Simulation summary

Formula; Symmetry; Case; Method; Remark; Result
β-Ga2O3; C2/m; interstitial Ge, in the lowest form on its migration path; DFT-PBEsol; "a rival form or path lies close; not checked against measurements"; "P_min (q = +2, EF at VBM), lowest principal value of the elastic dipole tensor Pij (P > 0 for expansion) 18.7 eV; intermediate principal double-force moment of the defect (elastic dipole, positive = expansive), charge +2, Fermi level at the top of the valence band 19.0 eV; largest principal value of the elastic dipole tensor in charge state +2 with the Fermi level at the VBM (positive for lattice expansion) 22.2 eV"
3C-SiC; -; pair made of boron incorporated on the silicon sublattice and boron incorporated on the silicon sublattice (B_Si–B_Si), in its lowest form at each charge; DFT-r2SCAN; not checked against measurements; "P_min (q = -1, EF at VBM), lowest principal value of the elastic dipole tensor Pij (P > 0 for expansion) -17.8 eV; intermediate principal double-force moment of the defect (elastic dipole, positive = expansive), charge -1, Fermi level at the top of the valence band -16.9 eV; largest principal value of the elastic dipole tensor in charge state -1 with the Fermi level at the VBM (positive for lattice expansion) -8.7 eV"
wurtzite AlN; P6₃mc; pair made of boron incorporated on the aluminum sublattice and oxygen incorporated on the nitrogen sublattice (B_Al–O_N), in its lowest form at each charge; DFT-r2SCAN; not checked against measurements; "P_min (q = +1, EF at VBM), lowest principal value of the elastic dipole tensor Pij (P > 0 for expansion) -17.0 eV; intermediate principal double-force moment of the defect (elastic dipole, positive = expansive), charge +1, Fermi level at the top of the valence band -10.6 eV; largest principal value of the elastic dipole tensor in charge state +1 with the Fermi level at the VBM (positive for lattice expansion) -0.7 eV"
diamond-cubic Ge; Fd3̄m; pair made of phosphorus at a substitutional site and a fluorine interstitial defect (P_Ge–Fᵢ), in its lowest form at each charge; DFT-r2SCAN; -; "lowest eigenvalue of the elastic dipole tensor in charge state 0 (positive for lattice expansion) 1.4 eV; P2 (q = 0), elastic dipole tensor eigenvalue with P1 ≤ P2 ≤ P3 (positive for expansion) 1.4 eV; highest principal component of the elastic dipole tensor, P_max (charge state 0, positive for expansion of the host) 2.0 eV"
alpha-Al₂O₃; -; tungsten interstitial defect (Wᵢ), in its lowest form at each charge; DFT-r2SCAN; "the same atoms are lower as another defect; a doubtful state; not checked against measurements"; "P_min (q = +4, EF at VBM), lowest principal value of the elastic dipole tensor Pij (P > 0 for expansion) 27.7 eV; intermediate principal double-force moment of the defect (elastic dipole, positive = expansive), charge +4, Fermi level at the top of the valence band 27.7 eV; largest principal value of the elastic dipole tensor in charge state +4 with the Fermi level at the VBM (positive for lattice expansion) 66.8 eV"
α-quartz SiO₂; -; zirconium incorporated on the silicon sublattice (Zr_Si), in its lowest form at each charge; DFT-r2SCAN; not checked against measurements; "lowest eigenvalue of the elastic dipole tensor in charge state 0 (positive for lattice expansion) 0.3 eV; P2 (q = 0), elastic dipole tensor eigenvalue with P1 ≤ P2 ≤ P3 (positive for expansion) 5.2 eV; highest principal component of the elastic dipole tensor, P_max (charge state 0, positive for expansion of the host) 10.3 eV"
BN; F-43m; interstitial C, in the lowest form on its migration path; DFT-r2SCAN; "a rival form or path lies close; not checked against measurements"; "lowest eigenvalue of the elastic dipole tensor in charge state 0 (positive for lattice expansion) 12.3 eV; P2 (q = 0), elastic dipole tensor eigenvalue with P1 ≤ P2 ≤ P3 (positive for expansion) 28.1 eV; highest principal component of the elastic dipole tensor, P_max (charge state 0, positive for expansion of the host) 44.8 eV"
ordered Hf₀.₅Zr₀.₅O₂; Pc; nitrogen interstitial defect (Nᵢ), an ordered alloy, in its lowest form at each charge; DFT-r2SCAN; not checked against measurements; "P_min (q = -1, EF at VBM), lowest principal value of the elastic dipole tensor Pij (P > 0 for expansion) 3.4 eV; intermediate principal double-force moment of the defect (elastic dipole, positive = expansive), charge -1, Fermi level at the top of the valence band 5.2 eV; largest principal value of the elastic dipole tensor in charge state -1 with the Fermi level at the VBM (positive for lattice expansion) 12.0 eV"
rock-salt MgO; -; pair made of chlorine incorporated on the oxygen sublattice and a vacancy on the oxygen sublattice (Cl_O–V_O), in the lowest form on its migration path; DD-r²SCAN; "a rival form or path lies close; not checked against measurements"; "P_min (q = +1, EF at VBM), lowest principal value of the elastic dipole tensor Pij (P > 0 for expansion) 14.8 eV; intermediate principal double-force moment of the defect (elastic dipole, positive = expansive), charge +1, Fermi level at the top of the valence band 18.2 eV; largest principal value of the elastic dipole tensor in charge state +1 with the Fermi level at the VBM (positive for lattice expansion) 18.2 eV"
alpha-GaN; -; tungsten incorporated on the gallium sublattice (W_Ga), in its lowest form at each charge; DFT-r2SCAN; not checked against measurements; "P_min (q = +3, EF at VBM), lowest principal value of the elastic dipole tensor Pij (P > 0 for expansion) 3.4 eV; intermediate principal double-force moment of the defect (elastic dipole, positive = expansive), charge +3, Fermi level at the top of the valence band 15.0 eV; largest principal value of the elastic dipole tensor in charge state +3 with the Fermi level at the VBM (positive for lattice expansion) 15.0 eV"
CuAu-type In₀.₅Ga₀.₅As; -; ruthenium incorporated on the gallium sublattice (Ru_Ga), an ordered alloy, in its lowest form at each charge; DFT-HSE06; not checked against measurements; "lowest eigenvalue of the elastic dipole tensor in charge state 0 (positive for lattice expansion) -4.4 eV; P2 (q = 0), elastic dipole tensor eigenvalue with P1 ≤ P2 ≤ P3 (positive for expansion) -3.7 eV; highest principal component of the elastic dipole tensor, P_max (charge state 0, positive for expansion of the host) 2.1 eV"
cubic diamond (C); -; hydrogen interstitial defect (Hᵢ), in its lowest form at each charge; HSEsol; -; "lowest eigenvalue of the elastic dipole tensor in charge state 0 (positive for lattice expansion) 3.7 eV; P2 (q = 0), elastic dipole tensor eigenvalue with P1 ≤ P2 ≤ P3 (positive for expansion) 3.7 eV; highest principal component of the elastic dipole tensor, P_max (charge state 0, positive for expansion of the host) 35.8 eV"
θ-CuAl₂; I4/mcm; germanium incorporated on the aluminum sublattice (Ge_Al); DFT-r2SCAN; not checked against measurements; "lowest principal value of the force dipole tensor (positive when it dilates the crystal) 0.1 eV; middle principal value of the elastic dipole tensor Pij (positive = expands the crystal) 0.1 eV; largest principal value of the elastic dipole tensor (positive for lattice expansion) 2.8 eV"
monoclinic ZrO2; P21/c; interstitial N, in its lowest form at each charge; DFT-HSE06; not checked against measurements; "P_min (q = -1, EF at VBM), lowest principal value of the elastic dipole tensor Pij (P > 0 for expansion) 4.0 eV; intermediate principal double-force moment of the defect (elastic dipole, positive = expansive), charge -1, Fermi level at the top of the valence band 5.8 eV; largest principal value of the elastic dipole tensor in charge state -1 with the Fermi level at the VBM (positive for lattice expansion) 8.4 eV"
cubic Y₂O₃; -; pair made of a hydrogen interstitial defect and a hydrogen interstitial defect (Hᵢ–Hᵢ), in its lowest form at each charge; DFT-r2SCAN; "the pair may not be bound; not checked against measurements"; "P_min (q = +2, EF at VBM), lowest principal value of the elastic dipole tensor Pij (P > 0 for expansion) 3.3 eV; intermediate principal double-force moment of the defect (elastic dipole, positive = expansive), charge +2, Fermi level at the top of the valence band 4.9 eV; largest principal value of the elastic dipole tensor in charge state +2 with the Fermi level at the VBM (positive for lattice expansion) 8.2 eV"
polar orthorhombic HfO₂; Pca2₁; pair made of a hydrogen interstitial defect and the oxygen self-interstitial (Hᵢ–Oᵢ), in its lowest form at each charge; DFT-r2SCAN; not checked against measurements; "P_min (q = +1, EF at VBM), lowest principal value of the elastic dipole tensor Pij (P > 0 for expansion) 4.1 eV; intermediate principal double-force moment of the defect (elastic dipole, positive = expansive), charge +1, Fermi level at the top of the valence band 10.5 eV; largest principal value of the elastic dipole tensor in charge state +1 with the Fermi level at the VBM (positive for lattice expansion) 20.1 eV"
diamond cubic Si; Fd-3m; Ga on Si's site next to a vacancy of Si, in the lowest form on its migration path; DFT-HSE06; the same calculation in r2SCAN missed its lab check; "lowest eigenvalue of the elastic dipole tensor in charge state 0 (positive for lattice expansion) -12.5 eV; P2 (q = 0), elastic dipole tensor eigenvalue with P1 ≤ P2 ≤ P3 (positive for expansion) -4.6 eV; highest principal component of the elastic dipole tensor, P_max (charge state 0, positive for expansion of the host) 2.1 eV"
InGaZnO4; P2/m; Al on Zn's site next to interstitial O, with its cations ordered, in its lowest form at each charge; DD-r²SCAN; not checked against measurements; "P_min (q = +1, EF at VBM), lowest principal value of the elastic dipole tensor Pij (P > 0 for expansion) 5.8 eV; intermediate principal double-force moment of the defect (elastic dipole, positive = expansive), charge +1, Fermi level at the top of the valence band 7.6 eV; largest principal value of the elastic dipole tensor in charge state +1 with the Fermi level at the VBM (positive for lattice expansion) 16.1 eV"
rock-salt TiN; -; pair made of palladium incorporated on the titanium sublattice and a vacancy on the titanium sublattice (Pd_Ti–V_Ti), in the lowest form on its migration path; DFT-PBEsol; "a rival form or path lies close; not checked against measurements"; "lowest principal value of the force dipole tensor (positive when it dilates the crystal) 1.7 eV; middle principal value of the elastic dipole tensor Pij (positive = expands the crystal) 6.0 eV; largest principal value of the elastic dipole tensor (positive for lattice expansion) 6.4 eV"
wurtzite BeO; P63mc; interstitial H next to interstitial H, in its lowest form at each charge; DFT-r2SCAN; "the pair may not be bound; not checked against measurements"; "P_min (q = -2, EF at VBM), lowest principal value of the elastic dipole tensor Pij (P > 0 for expansion) 13.3 eV; intermediate principal double-force moment of the defect (elastic dipole, positive = expansive), charge -2, Fermi level at the top of the valence band 22.1 eV; largest principal value of the elastic dipole tensor in charge state -2 with the Fermi level at the VBM (positive for lattice expansion) 22.1 eV"
hcp Ru; P63/mmc; Ge on Ru's site; DFT-PBEsol; this method missed its lab check; "lowest principal value of the force dipole tensor (positive when it dilates the crystal) 1.1 eV; middle principal value of the elastic dipole tensor Pij (positive = expands the crystal) 1.1 eV; largest principal value of the elastic dipole tensor (positive for lattice expansion) 3.9 eV"
HfSiO₄; I4₁/amd; vacancy on the silicon sublattice (V_Si), in its lowest form at each charge; HSEsol; "the supercell may bias an open shell's anisotropy; not checked against measurements"; "P_min (q = -1, EF at VBM), lowest principal value of the elastic dipole tensor Pij (P > 0 for expansion) -4.2 eV; intermediate principal double-force moment of the defect (elastic dipole, positive = expansive), charge -1, Fermi level at the top of the valence band 6.1 eV; largest principal value of the elastic dipole tensor in charge state -1 with the Fermi level at the VBM (positive for lattice expansion) 12.1 eV"
rutile SnO2; P42/mnm; F on O's site next to a vacancy of O, in its lowest form at each charge; DFT-r2SCAN; "the pair may not be bound; not checked against measurements"; "P_min (q = +3, EF at VBM), lowest principal value of the elastic dipole tensor Pij (P > 0 for expansion) -12.7 eV; intermediate principal double-force moment of the defect (elastic dipole, positive = expansive), charge +3, Fermi level at the top of the valence band 9.3 eV; largest principal value of the elastic dipole tensor in charge state +3 with the Fermi level at the VBM (positive for lattice expansion) 15.0 eV"
fcc Ir; Fm3̄m; sulfur at a substitutional site (S_Ir); RPBE; the same calculation in PBEsol missed its lab check; "lowest principal value of the force dipole tensor (positive when it dilates the crystal) 4.5 eV; middle principal value of the elastic dipole tensor Pij (positive = expands the crystal) 4.5 eV; largest principal value of the elastic dipole tensor (positive for lattice expansion) 6.2 eV"